Q: What does optB88-vdW give for the Te(Cu) defect in Cu2HgSiS4 in Pmn21, #31 (site fraction 1/8)?
A: The theoretical widest gap near the Fermi level is 0.936 eV and the theoretical gap between filled and empty levels is 0.000 eV.

Q: What does DFT-PBEsol give for the neutral Vac(Te) defect (next to 1 Sn and 3 V) in V3CrSnTe8 in R3m, #160 (26 atoms per supercell)?
A: The largest spin moment on one atom is 3.066 μB.

Q: What does hybrid DFT (HSE06) give for Fe substituting for Os in ThOs2 in Fd-3m (1 in 16)?
A: The density of states within about 0.4 eV of the Fermi level is 0.669 states/eV per atom, the spin polarisation near the Fermi level is -9.45 %, the net spin moment of the cell is 1.612 μB and the largest spin moment on one atom is 3.238 μB.

Task: estimate the DFT (r2SCAN) result for the (010) surface of Hf2TiMoN2 in Amm2 (14.9 Å film).
Answer: work function 3.77 eV

Task: estimate the DFT-PBEsol result for Pd2PtCu2 in Pm.
Answer: mean distance from Pt to its 12 nearest neighbours 2.721 Å and mean distance from Pd to its 12 nearest neighbours 2.707 Å

Q: What does PET-OMAD-S (machine-learned potential) give for Nb4GaC2P in P-6m2, #187 (remark: without LO-TO splitting)?
A: The top optical phonon is 624 cm-1.

Task: estimate the vdW-DF2 result for a sheet of InTe in R-3m (3 layers).
Answer: ionization energy 5.37 eV

Q: What does DFT (r2SCAN) give for a neutral P vacancy in SrPd2GeP in I4mm (25-atom cell)?
A: The mean outward shift of the defect site's first shell of neighbours is 0.384 Å and the largest shift of a host atom is 0.472 Å.

Task: estimate the optB88-vdW result for the neutral As(Sc) defect in ScAsTe in P4/nmm, #129 (24 atoms per supercell) (remark: doubtful).
Answer: density of states within about 0.4 eV of the Fermi level 0.303 states/eV per atom

Q: What does DFT (r2SCAN) give for Ge substituting for Ga (site 3 of 3) in a sheet of InGa3Se4 (1 in 12)?
A: The lattice constant a is 3.856 Å, the lattice constant b is 6.646 Å, the height between the outermost atoms is 5.131 Å, the mean distance from the doped site to its 4 nearest neighbours is 2.544 Å and the change in area per atom is 0.634 %.

Q: What does HSE06+D3 give for BaSrSI2 in P1?
A: The density is 4.183 g/cm³, the mean distance to the nearest neighbour is 3.178 Å, the lattice constant a is 8.004 Å, the lattice constant b is 8.006 Å, the lattice constant c is 11.28 Å and the mean distance from Sr to its 6 nearest neighbours is 3.182 Å.

Task: estimate the DFT (LDA) result for Sn substituting for As (next to 1 As and 3 Re) in Re3As7 in Im-3m (1 in 28) (remark: doubtful: it includes the strain energy of another functional's geometry).
Answer: substitution energy -0.15 eV

Q: What does hybrid DFT (HSE06) give for Ce2SO3 in Pn-3m, #224?
A: The volume is 15.7 Å³/atom.

Task: estimate the DFT-PBEsol result for a (001) film of Co3PtNi2 (about 10 Å thick, with Fe for the outermost Co).
Answer: mean distance to the nearest neighbour 2.477 Å, height between the outermost atoms 8.829 Å and distance from a replaced site to the nearest atom of the rest of the film 2.512 Å

Q: What does r²SCAN+D3(BJ)-ATM give for the Ba(Rb) defect in ordered Rb0.5Na0.5MgP in P4mm, #99 (site fraction 1/8) (remark: doubtful)?
A: The net spin moment of the cell is 0.499 μB and the largest spin moment on one atom is 0.054 μB.

Q: What does r²SCAN-L give for Hf2TaSe6 in C2/m, #12 (remark: doubtful: it includes the strain energy of another functional's geometry)?
A: The energy of formation is -1.25 eV/atom.